DFT results

formula  symmetry  functional  net magnetic moment [μB per atom]
orthorhombic YInW₂N₆  Pmmm, no. 47  DFT (r2SCAN)  0.00